First-principles data

BBi2In in #160 was studied in GGA-PBEsol, where its E_f equals 0.6 eV per atom.